Calculated properties

## thermal ALD of Pt on Pt(111) from Pt(MeCp)(CH3)3, then NH3, doses: 10 Pa for 2 s then 100 Pa for 10 s, with 5 s purges
a mean-field microkinetic model on RPBE//rev-vdW-DF2 (worse than guessing on published processes) results
remark: this model missed its lab check; the model has no sink for the precursor's carbon, so any that stays limits growth; no growth of Pt; that may be false, as this functional puts deposition too far uphill
net growth per cycle (GPC) of Pt at 100 °C: 0.00 atoms/nm²
net growth per cycle (GPC) of Pt at 200 °C: 0.00 atoms/nm²
net growth per cycle (GPC) of Pt at 300 °C: 0.00 atoms/nm²
net growth per cycle (GPC) of Pt at 400 °C: 0.00 atoms/nm²